First-principles data

Crystal  Space group  System  Functional  Result
orthorhombic Bi2TeO6  Cmce  -1% biaxial strain in the (100) plane  r2SCAN meta-GGA  longest O bond length in the first coordination shell 2.336 Å; strain along the (100) plane normal 0.664 %
orthorhombic Rb2PdPtO4  Amm2  +1.2% biaxial strain in the (100) plane  r2SCAN meta-GGA  longest O bond length in the first coordination shell 1.972 Å; strain along the (100) plane normal -0.281 %
Cd2Zr3O8  C2/m  +1.5% biaxial strain in the (010) plane  HSE06 hybrid DFT  longest O bond length in the first coordination shell 2.411 Å; strain along the (010) plane normal -0.828 %
monoclinic C6H5ClN2O2  Pc  at 2 GPa  rVV10  longest O bond length in the first coordination shell 1.274 Å; volume change -10.28 %
orthorhombic carbon dioxide  Pbcn  at 4.5 GPa  HSE06+D3  longest O bond length in the first coordination shell 1.160 Å; volume change -24.73 %
monoclinic zinc tantalate  C2  -2.4% biaxial strain in the (001) plane  r2SCAN meta-GGA  longest O bond length in the first coordination shell 2.174 Å; strain along the (001) plane normal 2.363 %
orthorhombic KNaTa2O6  Amm2  at 5 GPa  DFT (PBEsol)  longest O bond length in the first coordination shell 1.985 Å; volume change -2.286 %
TiCr2NbO8  C222  -  r2SCAN meta-GGA  longest O bond length in the first coordination shell 2.006 Å
orthorhombic MgV2O5  Cmcm  +2.4% uniaxial strain along [001]  r2SCAN meta-GGA  longest O bond length in the first coordination shell 2.024 Å; average transverse strain -0.729 %
monoclinic Cu2InAlO4  P2/m  +1% biaxial strain in the (100) plane  r2SCAN meta-GGA  longest O bond length in the first coordination shell 2.180 Å; strain along the (100) plane normal -1.027 %
PtNO2F6  Cmmm  -  r2SCAN+D3(BJ)  longest O bond length in the first coordination shell 1.131 Å
monoclinic ruthenium tetroxide  C2/c  +2% biaxial strain in the (001) plane  r2SCAN+D3(BJ)  longest O bond length in the first coordination shell 1.689 Å; strain along the (001) plane normal -0.964 %
triclinic C23H12F3NO6S4  P-1  -  rVV10  longest O bond length in the first coordination shell 1.459 Å
monoclinic Mg4La4N4SO3  Cm  +4.5% biaxial strain in the (001) plane  HSE06 hybrid DFT  longest O bond length in the first coordination shell 2.387 Å; strain along the (001) plane normal -6.344 %
C4H9NO4Se  Pc  at 2 GPa  HSE06+D3  longest O bond length in the first coordination shell 1.270 Å; volume change -9.126 %
C12H4I4O2S4  P-1  +0.5% biaxial strain in the (100) plane  r2SCAN+rVV10  longest O bond length in the first coordination shell 1.239 Å; strain along the (100) plane normal -0.331 %